When the recoil ejection of H from the surface of clean Ge(100)-p(2×2) buckled-dimer surface after addition of 1.6 HCl per nm² (T = 0 K, cell area A = 1.28 nm², E_recoil = 3.286 eV, outward and ⊥ surface, H bound to 1 surface Ge, height −0.51 Å relative to the topmost atom, single trajectory) is calculated with r²SCAN molecular dynamics, the magnetic moment within the H's atomic spheres (at 2.28 fs) is 0.00 μB, the magnetic moment within the H's atomic spheres (at 5.34 fs) is 0.00 μB, the magnetic moment within the H's atomic spheres (at 10 fs) is 0.33 μB and the magnetic moment within the H's atomic spheres (at 16.69 fs) is 0.36 μB. We ran r²SCAN molecular dynamics on the recoil ejection of H from the surface of 4H-SiC(0001), with one H on each top Si atom (kick along the outward normal to the H atom, which has 1 H-Si bond to the surface and is outermost, 0.98 nm² cell at 0 K, one trajectory after a recoil of 4.075 eV) and found that its magnetic moment within the H's atomic spheres (at 2.04 fs) is 0.00 μB, its magnetic moment within the H's atomic spheres (at 4.68 fs) is 0.00 μB, its magnetic moment within the H's atomic spheres (at 8.7 fs) is 0.31 μB and its magnetic moment within the H's atomic spheres (at 13.47 fs) is 0.35 μB.